DFT results

At the r2SCAN+rVV10 level, AlB2-type ScZn$_2$ shows a free-carrier plasma frequency along the direction where it is highest of 6.93 eV and a largest minus smallest principal plasma frequency of 1.95 eV.